Computed values

At the r²SCAN+rVV10//rev-vdW-DF2 level, the step in which adsorbed CH3OH and adsorbed Cl react to give adsorbed CH3O and adsorbed HCl on Ni(111) (remark: not checked against measurements) shows a reaction energy (each species adsorbed separately) of 1.14 eV.
At the rev-vdW-DF2 level, the reaction Mo(NH)Cl2* + H* → Mo(NH)Cl* + HCl* on Mo/N-terminated β-Mo2N(001) (remark: this method puts whole depositions too far uphill) shows a reaction energy (each species adsorbed separately) of 1.62 eV.
According to optB88-vdW//rev-vdW-DF2, the reaction Ti(NH2)F* → Ti(NH)F* + H* on N/Ti-terminated TiN(100) (remark: this method puts whole depositions too far uphill) has a reaction energy (each species adsorbed separately) of 0.62 eV.
At the RPBE//r²SCAN+rVV10 level, the reaction O-H* + O-Zr(C5H5)(NMe2)2* → (O)2Zr(C5H5)(NMe2)* + HNMe2 (later ligand exchange; following O-H* + ZrCp(NMe2)3 → O-Zr(C5H5)(NMe2)2* + HNMe2; the grafted Zr is bonded to one O of the surface) on OH-terminated amorphous SiO2 (4.1 OH/nm²) (cell cross-section 1.45 nm² parallel to the surface) (remark: not checked against measurements; one patch of a glass that a learned potential made) shows a reaction energy (to the separated products) of -0.36 eV, a reaction energy (to the adsorbed products, before desorption) of -0.02 eV and a desorption energy of the gaseous product of -0.35 eV.
At the optB88-vdW//r²SCAN+rVV10 level, the reaction Mo(NtBu)2(NMe2)2 → Mo(NtBu)2(NMe2)* + NMe2* (Mo(NtBu)2(NMe2)2 = bis(tert-butylimido)bis(dimethylamido)molybdenum) at a full inhibitor layer of ethanol (bound by EtOH → C2H5O* + ½ H2; 5.9 per nm²), less one molecule per cell, on clean Mo(110) surface (cell footprint 1.54 nm²) (remark: not checked against measurements; a product has no bond to the surface, and might desorb; the inhibitors move aside, over an unknown barrier; the reference layer relaxed to a lower form) shows a reaction energy (from the separated reactants to the adsorbed products) of -0.06 eV.
At the optB88-vdW//rev-vdW-DF2 level, CH3OH* dissociation into CH2OH* and H* on the Si-terminated C49-TiSi2(021) surface (a < c < b) (remark: not checked against measurements) shows a reaction energy (each species adsorbed separately) of -0.57 eV.
According to optB88-vdW//rev-vdW-DF2, the reaction SiIN(C(CH3)(NCH(CH3)2))(CH(CH3)2)* → iPr-amd* + SiI* on Co/Si-terminated CoSi(100) (iPr-amd: N,N'-diisopropylacetamidinate) (remark: not checked against measurements) has a reaction energy (each species adsorbed separately) of -0.52 eV.
According to rev-vdW-DF2, the reaction Al(C2H5)3Cl* → Al(C2H5)2Cl* + C2H5* on Al-terminated γ-TiAl(110) (remark: this method puts whole depositions too far uphill) has a reaction energy (each species adsorbed separately) of -0.45 eV.
At the rev-vdW-DF2//r²SCAN+rVV10 level, the etch step *ReF3 + *F → ReF4(g) (the Re is an adatom, and takes F from the terrace) on Re(0001) with 8.6×10¹⁴ cm⁻² F adsorbed on the terrace (simulation cell with a 1.05 nm² cross-section parallel to the surface) (remark: not checked against measurements; the open-shell product is less sure) shows a reaction energy (to the separated products) of 3.56 eV and a desorption energy of the gaseous product of 3.68 eV.
According to optB88-vdW//rev-vdW-DF2, the reaction Hf(NH)Cl4* → HfCl4* + NH* on Hf/N-terminated HfN(100) (remark: this method puts whole depositions too far uphill; the program warned about an electronic state) has a reaction energy (each species adsorbed separately) of 1.00 eV.
At the rev-vdW-DF2//r²SCAN+rVV10 level, the reaction Hf(NMe2)4 → C8H23HfN4* + H* (by C-H scission; Hf(NMe2)4 = tetrakis(dimethylamido)hafnium) at a full inhibitor layer of CF3COOH (bound by CF3COOH → C2OF3* + O* + ½ H2; 3.4 per nm²) on clean W(110) surface (cell footprint 1.48 nm²) (remark: not checked against measurements; a product has no bond to the surface, and might desorb) shows a reaction energy (from the separated reactants to the adsorbed products) of -1.68 eV.
At the rev-vdW-DF2 level, H2O_ad + O_ad → 2 OH_ad on the mixed Al–Sc termination of Al3Sc(111) (remark: not checked against measurements) shows a reaction energy (each species adsorbed separately) of -0.07 eV.
At the optB88-vdW//rev-vdW-DF2 level, cyclo[CH2CH2CH2CHCH2CH2CHCH]* → cod* + H* on Cu(111) (cod: 1,5-cyclooctadiene) (remark: not checked against measurements) shows a reaction energy (each species adsorbed separately) of -0.13 eV.
At the RPBE//rev-vdW-DF2 level, the reaction AlH2(CH3O)* → AlH2* + CH3O* on Al-terminated Al3Ta(110) (remark: this method puts whole depositions too far uphill) shows a reaction energy (each species adsorbed separately) of 0.66 eV.
At the RPBE//rev-vdW-DF2 level, Co(CO)(ads) → Co(ads) + CO(ads) on Co(0001) (remark: this method puts whole depositions too far uphill) shows a reaction energy (each species adsorbed separately) of -0.18 eV.
According to optB88-vdW//rev-vdW-DF2, the reaction cyclo[C(CH3)(SiH)CHCHCHCH]* → (MeCp)* + SiH* on Sc/Si-terminated ScSi(010) (axes c < a < b) (remark: not checked against measurements; the program warned about an electronic state) has a reaction energy (each species adsorbed separately) of -1.62 eV.